compound  space group  method  calculated VBM–CBM gap [eV]
FePt2Pd  Pmmm, #47  GGA-PBEsol  0.00